According to DFT (PBE), a (11-20) slab of trigonal GeSi3 (P3m1) (H-passivated thin film, t = 11.7 Å) has an ionization potential of 4.57 eV.
According to DFT (PBEsol), a (111) slab of cubic EuF2 (10.0 Å thick film) has a mean distance to the nearest neighbour of 2.464 Å, a distance between the film's outermost nuclei of 8.170 Å and a shortest distance between two atoms of 2.462 Å.
According to r2SCAN meta-GGA, a neutral zirconium-site vacancy in hexagonal ZrN (P63/mmc) (in the nitrogen-rich limit, using a cell of 36 atoms) has a formation energy of 0.29 eV.
At the DFT (PBEsol) level, an atomically thin sheet of Sn3MgO4 (remark: doubtful) shows an electron affinity of 2.16 eV.
According to DFT (PBEsol), orthorhombic RuNiGe2 (Pmn21) has a formation energy of -0.34 eV per atom.
At the DFT-LDA level, rhombohedral GeSe (R3m) shows a mean electron effective mass of 0.46 electron masses.
According to PBE0@PBE, Ge substituting for Si in Zn2SnSiO6 (P21/c) (1 in 4) has a calculated widest gap near the Fermi level of 4.546 eV and a calculated gap between filled and empty levels of 4.546 eV.
According to r2SCAN meta-GGA, a neutral Hf-on-Ti antisite in HfTiC2 (R-3m) (28-atom cell) has a mean outward shift of the defect site's first shell of neighbours of 0.041 Å and a largest shift of a host atom of 0.041 Å.